Si2N2O (disilicon dinitride oxide) [#36], F_O center, substitution level 1/6 by LDA → length of lattice vector a 9.057 Å, lattice constant b 5.507 Å, lattice parameter c 4.849 Å, ⟨dNN⟩ (dopant site, 2-fold coordination) 1.859 Å, volume change per atom 2.234 %
HfTaC2 [#166], Cl_C center, substitution level 1/14 by r²SCAN+D3(BJ)-ATM → substitutional energy 2.09 eV
corundum-type indium oxide, Ce_In center, 25% Ce doping by PBEsol+U → net μ_spin per cell 0.991 μ_B, maximum atom-resolved spin moment 0.974 μ_B
Al2CTe [R3m], neutral Al-on-Te antisite, 64-atom cell by r2SCAN (remark: doubtful: the moment doesn't fit the electron count, so bands are partly filled on this k-mesh) → net μ_spin per cell 0.500 μ_B, maximum atom-resolved spin moment 0.036 μ_B
In [R-3m], neutral In interstitial, 27-atom cell, from the pure elements by r2SCAN (remark: doubtful: the cell, or its vacuum, may be too small for this result) → E_form 0.43 eV
PtNiSi2 [#31], (100)-oriented surface, d_slab = 3.5 Å by MACE-MPA-0 (machine-learned potential) (remark: doubtful) → E_surf 1.34 J/m^2
SbI3ClF7 [#1] by SevenNet-l3i5 (machine-learned potential) (remark: doubtful: it includes the strain energy of another functional's geometry) → formation enthalpy -1.50 eV per atom
AuCu3Sn4 [#164], (10-10)-oriented surface, d_slab = 7.4 Å by MACE-MPA-0 (machine-learned potential) → E_surf 0.57 J/m^2
CsAg3S2 [#12], (100)-oriented surface, d_slab = 14.6 Å by LDA → theoretical Eg^dir 0.501 eV
InGaAl2Se6 [R3] by PET-OMAD-S (machine-learned potential) → formation enthalpy -0.60 eV per atom
Ba2YNbO6 [Fm-3m], (110) surface, 8.9 Å film by r2SCAN → electron affinity (EA) 2.78 eV
MnFe [#123] by AM05 (remark: doubtful) → mean density of states in a window of roughly ±0.2 eV centred on EF 1.528 states/eV per atom, Fermi velocity averaged over the Fermi surface 3.203 10⁵ m/s